## monoclinic Bi2Te2O5(TeO3)2, C-for-O substitution, site 4e at 0.24 0.17 0.39
r2SCAN with HSE06 band edges results
(3+/4+) charge transition level above the VBM: 1.76 eV
(3+/4+) charge transition level below the CBM: 2.30 eV
(2+/3+) charge transition level above the VBM: 1.97 eV
(2+/3+) charge transition level below the CBM: 2.10 eV
(2-/-) charge transition level above the VBM: 2.19 eV
(2-/-) charge transition level below the CBM: 1.88 eV